Calculated properties

When Zr12Ni13Si11 in Pm is calculated with r2SCAN, the formation energy per atom is -0.88 eV/atom.